Calculated properties

Y6Mn2Al2PS13 (P1, No. 1) / optB88-vdW (remark: not the ground state) / calculated E_gap (HOMO-LUMO): 0.000 eV
TiSn3S7Se (R3m, No. 160), point defect Se(i)^0, cell size N_atoms = 24 / r²SCAN / calculated E_gap (HOMO-LUMO): 0.000 eV
GaAl5P3Sb3 (Pmm2, No. 25), point defect N(P) (site 2 of 2), 1 in every 6 substituted / HSE06 / calculated E_gap (HOMO-LUMO): 0.000 eV
Ge9Si (I-4, No. 82), point defect Sn(Si), 1 in every 4 substituted / PBEsol / calculated E_gap (HOMO-LUMO): 0.119 eV
Ag2CdSnSe4 (I-42m) / PBEsol / calculated E_gap (HOMO-LUMO): 0.000 eV
Li2BaSiTe4 (I-42m, No. 121), point defect Sb(Te), 1 in every 16 substituted / HSE06 / calculated E_gap (HOMO-LUMO): 0.766 eV / total spin moment per cell: 1 Bohr magnetons / maximum local spin moment: 0.275 Bohr magnetons
YVO3 (Pnma), Ba substituting for Y, 25% Ba / HSE06 / calculated E_gap (HOMO-LUMO): 0.581 eV / total spin moment per cell: 7 Bohr magnetons / maximum local spin moment: 1.820 Bohr magnetons
beta-FeB4O7, point defect Al(B) (site 2 of 2), 1 in every 16 substituted / r²SCANh / calculated E_gap (HOMO-LUMO): 2.600 eV / total spin moment per cell: 16 Bohr magnetons / maximum local spin moment: 3.572 Bohr magnetons